[r2SCAN+rVV10] Ta2Te3 (space group No. 12): intensity reflection coefficient at 450 nm = 35 %, intensity reflection coefficient at 550 nm = 40 %, intensity reflection coefficient at 633 nm = 41 %, intensity reflection coefficient at 650 nm = 40 %
[DFT (r2SCAN)] PtAu2Ga6 (space group No. 71): formation energy = -0.37 eV atom⁻¹
[DFT (r2SCAN)] Ca2RhPd (space group No. 123): real part of the dielectric function at 633 nm = -9.5, Im(ε) at 633 nm = 11
[r2SCAN+rVV10] C7H12ClCuN5O6 (space group No. 2): Cu 3d electron count per atom (filled states) = 9.3, VBM-referenced center of mass of the occupied Cu 3d partial DOS = -2.02 eV, C 2p electron count per atom (filled states) = 2.3, VBM-referenced center of mass of the occupied C 2p partial DOS = -6.55 eV, O 2p electron count per atom (filled states) = 4.8, VBM-referenced center of mass of the occupied O 2p partial DOS = -4.53 eV